Calculated properties

| Compound | Space group | Functional | Computed band gap Eg [eV] |
|---|---|---|---|
| SrCoO6At | P312 | HISS+SOC | 3.6 |